DFT results

| compound | space group | case | theory | remark | result |
|---|---|---|---|---|---|
| In₆AlP₅Sb₂ | #160 | neutral vacant In site (VIn) (site 1 of 6), 42-site supercell | DFT (PBEsol) | doubtful | net spin moment of the cell 0.328 μB; largest spin moment on one atom 0.027 μB |
| magnesium vanadium oxide MgVO₃ | #63 | Al replacing vanadium (Al_{V}), 1/8 substitution | AM05 | - | net spin moment of the cell 6 μB; largest spin moment on one atom 0.896 μB |
| NdP | Fm-3m | Ca substituting for Nd, 1 in 16 | DFT (PBEsol) | doubtful | net spin moment of the cell 43.78 μB; largest spin moment on one atom 2.976 μB |
| zinc-blende indium mononitride | - | Ni replacing In (NiIn), dopant: Ni, 12.5% | r²SCAN+SOC | - | net spin moment of the cell 2.994 μB; largest spin moment on one atom 1.776 μB; largest orbital moment on one atom, in size 0.098 μB |
| ilmenite-type LiNbO3 | R-3 | Ni substituting for Li, 1 in 8 | r²SCAN+rVV10 | - | net spin moment of the cell 1 μB; largest spin moment on one atom 1.405 μB |
| yttrium rhodium fluoride YRhF₆ | #148 | Mn replacing Rh (MnRh), 1/4 substitution | DFT (r2SCAN) | - | net spin moment of the cell 4 μB; largest spin moment on one atom 3.431 μB |
| hexagonal perovskite Ba₅Nb₄O₁₅ | - | Ru replacing Nb (RuNb) (6-fold site), 1/4 substitution | DFT (PBEsol) | - | net spin moment of the cell 3 μB; largest spin moment on one atom 1.528 μB |
| indium orthotantalate | #12 | Hf replacing Ta (HfTa), 1/6 substitution | DFT (PBEsol) | - | net spin moment of the cell 0.999 μB; largest spin moment on one atom 0.333 μB |